Simulation summary

Task: estimate the LDA result for a neutral selenium vacancy defect (next to 1 Hg and 3 Zn) in HgZn<sub>2</sub>S<sub>2</sub>Se (P3m1) (36-atom cell, chemical potentials of the pure elements) (remark: doubtful: it includes the strain energy of another functional's geometry).
Answer: formation energy 2.72 eV

Q: What does PBEsol give for neutral interstitial fluorine in Ga<sub>7</sub>P<sub>3</sub>As<sub>2</sub>Sb<sub>2</sub> (Cm) (42-atom cell, chemical potentials of the pure elements)?
A: The formation energy is -2.24 eV.

Q: What does r2SCAN give for a neutral Cl vacancy (site 2 of 3) in CaMnCl6 (C2) (32-atom cell, from the pure elements) (remark: doubtful: it includes the strain energy of another functional's geometry)?
A: The formation energy is 0.90 eV.

Task: estimate the optB86b-vdW result for a neutral B-on-Ni antisite in Ni6BSn2 (Fm-3m) (36-atom cell, from the pure elements) (remark: doubtful: it includes the strain energy of another functional's geometry).
Answer: formation energy 1.11 eV

Q: What does PBEsol give for a neutral antimony vacancy defect (site 5 of 7) in InGa<sub>6</sub>Sb<sub>7</sub> (P1) (28-atom cell, chemical potentials of the pure elements) (remark: doubtful: a label or description may not fit the structure that was computed)?
A: The formation energy is 2.65 eV.

Task: estimate the OFR2 result for a neutral chromium vacancy defect in Mo<sub>5</sub>Cr<sub>4</sub> (I4/mmm) (27-atom cell, Cr-rich growth conditions) (remark: doubtful: it includes the strain energy of another functional's geometry).
Answer: formation energy 2.85 eV

Q: What does HSE06 give for a neutral chlorine vacancy defect (site 2 of 2) in Mn<sub>2</sub>Cl<sub>2</sub>BrI (Cm) (24-atom cell, chemical potentials of the pure elements) (remark: doubtful: it includes the strain energy of another functional's geometry)?
A: The formation energy is 4.05 eV.

Q: What does WC give for a neutral Zr-on-Ga antisite in ZrRuCoGa (F-43m) (32-atom cell, from the pure elements) (remark: doubtful: it includes the strain energy of another functional's geometry)?
A: The formation energy is 0.59 eV.

Q: What does HSE06 give for a neutral tantalum-on-tungsten antisite defect in Ta<sub>5</sub>W (Cmmm) (24-atom cell, Ta-rich growth conditions) (remark: doubtful: it includes the strain energy of another functional's geometry)?
A: The formation energy is -0.03 eV.

Task: estimate the rev-vdW-DF2 result for a neutral hafnium-on-platinum antisite defect in HfPtS<sub>2</sub>Se<sub>2</sub> (P-3m1) (24-atom cell, chemical potentials of the pure elements).
Answer: formation energy -2.27 eV

Task: estimate the PBEsol result for neutral interstitial oxygen in Zn<sub>6</sub>S<sub>3</sub>Se<sub>2</sub>Te (P3m1) (36-atom cell, chemical potentials of the pure elements).
Answer: formation energy -0.23 eV

Q: What does PET-OMAD-S (machine-learned potential) give for a neutral copper-on-silicon antisite defect (4-fold site) in Ca<sub>2</sub>Cu<sub>4</sub>ZnSi<sub>3</sub> (P-4m2) (30-atom cell, chemical potentials of the pure elements)?
A: The formation energy is 1.13 eV.